Calculated properties

| formula | system | method | remark | result |
|---|---|---|---|---|
| the reaction MoO(NH)* → MoO* + NH* on Mo/N-terminated β-Mo2N(001) | - | harmonic transition-state theory on rev-vdW-DF2 | this method missed its lab check on barriers | log10 of the forward rate constant in s⁻¹ (200 °C) -5.6; log10 of the forward rate constant in s⁻¹ (300 °C) -2.3; log10 of the forward rate constant in s⁻¹ (400 °C) -0.1; log10 of the backward rate constant in s⁻¹ (300 °C, per site at unit coverages) 5.3 |
| a-InGaZnO (In:Ga:Zn = 4:1:1) | Ga atom (bonded to 5 O; 3.93 Å from the defect) at an O vacancy (charge +2; the missing O was bonded to 3 In and 1 Ga; nearest metals In at 2.2 Å, Ga at 2.2 Å, In at 2.4 Å, In at 2.7 Å and Zn at 3.0 Å) | DFT (r2SCAN) | not checked against measurements; a learned potential made the glass; includes a lasting rearrangement of the glass; without the cell's charged background, about 0.2 eV higher per unit of positive charge; with the core hole its sign may differ | initial-state Ga 1s binding-energy shift (relative to its element's mean in the defect-free film) 0.52 eV; initial-state Ga 1s binding-energy shift (relative to the same atom without the defect) 0.26 eV |
| amorphous SiO$_2$ with 4.1 OH/nm² | reaction O-H* + B2H6 → O-BH2* + BH3* + H2 (with further changes of bonds), 1.45 nm² surface unit cell, gas-phase pressure of 10 Pa | transition-state theory on r2SCAN+rVV10 | this method missed its lab check on sticking probabilities; one patch of a glass that a learned potential made; other bonds change too; the slab has a lower form | Arrhenius activation energy of the reaction from the adsorbed state (250 °C) 0.87 eV; log10 of the prefactor of the reaction from the adsorbed state in s⁻¹ (250 °C) 11.1; log10 of the rate constant of the reaction from the adsorbed state in s⁻¹ (250 °C) 2.7; log10 of the reverse rate constant in s⁻¹ (250 °C) 3.2; log10 of the reaction probability per collision (250 °C) -9.2 |
| a-InGaZnO$_4$ (low density, 4.75 g/cc) | O atom (bonded to 3 In; 3.37 Å from the defect) at an O vacancy holding one H (charge +1; as H on metal; the missing O was bonded to 3 In; nearest metals In at 2.0 Å, In at 2.2 Å, In at 2.3 Å, Ga at 3.2 Å and Zn at 3.6 Å) | DFT (r2SCAN) | such values missed their lab check; a learned potential made the glass | quadrupole coupling C_Q of ¹⁷O 5.68 MHz; field-gradient asymmetry η 0.75 |
| the aqueous cleavage of the Si-O bond of Si(CH2NH2)(OH)2-OSiH3 (a cluster model of a low-k film or a silane's monolayer) by HF2⁻ | 3 further explicit waters, etchant at 1 mol/L, associative path | ωB97M-V/SMD//B3LYP-D4 | this method missed its lab check | Gibbs energy barrier at 25 °C (largest rise from the reactants or any minimum reached first) 48.9 kJ/mol; log10 of the Eyring rate per bond in s⁻¹ (25 °C, 1 mol/L of etchant) 4.2 |
| a-InGaZnO (In:Ga:Zn = 1:2:1) | In atom (neighbours O at 2.08, 2.15, 2.17, 2.19, 2.21 and 2.28 Å; nearest metal Ga at 3.00 Å; 4.9 Å from the defect) at an O vacancy (charge +1; the missing O was bonded to 1 In, 1 Ga and 1 Zn; nearest metals Ga at 1.9 Å, In at 2.1 Å, Zn at 2.1 Å, Zn at 3.4 Å and Ga at 3.5 Å) | DFT (r2SCAN) | not checked against measurements; a learned potential made the glass; this method's Ga and In couplings were 30 to 70% too small in two measured radicals; the isotropic part lacks core polarization; this form is never the stable one in HSE06 | isotropic ¹¹⁵In hyperfine coupling 111 MHz; principal ¹¹⁵In hyperfine value (smallest in size) 106 MHz; principal ¹¹⁵In hyperfine value (middle in size) 107 MHz; principal ¹¹⁵In hyperfine value (largest in size) 121 MHz |
| CsCl-structure NiAl(110) / 7-plane Ta-terminated rock-salt TaN(111) / CsCl-structure NiAl(110) | bottom layer first, near-coincidence cell with 8, 11 and 8 surface unit cells, strain no more than 2.4%, twist angles between neighbouring crystals' close-packed directions θ$_1$ = 8°, θ$_2$ = 8° | DFT (r2SCAN) | an idealized interface | interlayer spacing (between the TaN and the upper NiAl) 2.28 Å; shortest N-Al distance (between the TaN and the upper NiAl) 3.59 Å; shortest N-Ni distance (between the TaN and the upper NiAl) 3.43 Å; shortest Ta-Al distance (between the TaN and the upper NiAl) 2.64 Å; shortest Ta-Ni distance (between the TaN and the upper NiAl) 2.47 Å |
| Ru(cyclo[C(CH2CH3)CCHCHCH])(EtCp) adsorbed on Ru(10-15) | - | optB88-vdW//rev-vdW-DF2 | the same calculation in rev-vdW-DF2 missed its lab check | formation energy (against Ru(s), CH4(g) and H2(g)) 9.54 eV |